Computed values

rhombohedral Bi3Mg2Nb3O14 in R-3m was studied in DFT-r2SCAN, where its quadrupole coupling size (Nb) equals 79.0 MHz and its highest NQR line (Nb) equals 12.3 MHz.